Calculated properties

GeHF → GeF + H (gas phase) was studied in B2GP-PLYP-D3(BJ)//ωB97X-D3(BJ) (remark: not checked against measurements), where its bond dissociation energy at 0 K equals 2.74 eV.